First-principles data

Crystal & Space group & Case & Method & Remark & Energy of substitution [eV] \\
\hline
AlB2-type VB2 & P6/mmm & W substituting for V, 1 in 8 & PET-OMAD-S (machine-learned potential) & - & 1.90 \\
CaCu$_2$O$_3$ & Pmmn & $\mathrm{Cl_{O}}$ (4-fold site), substituted fraction x = 1/24 & HSE06 hybrid DFT & doubtful: the cells may differ in a second way, such as a distortion that only some of them made, so their differences needn't come from the stated change & 0.64 \\
Y$_3$Ru$_3$Ga$_8$ & C2/m & $\mathrm{Cu_{Ru}}$ (4-fold site), substituted fraction x = 1/6 & PET-OMat-S (machine-learned potential) & - & 0.19 \\
WFeCo$_2$ & P4/mmm & $\mathrm{Ru_{Fe}}$, substituted fraction x = 1/8 & DFT (PBEsol) & doubtful: the cells may be in different spin or electronic states, so their differences needn't come from the stated change & 0.19 \\